With GGA-PBE, we obtain for goethite (HFeO2) (spins ferromagnetic) (remark: doubtful) a DOS near EF (about ±0.4 eV) of 0.744 states/eV per atom and a spin polarization near the Fermi level of -25.26 %.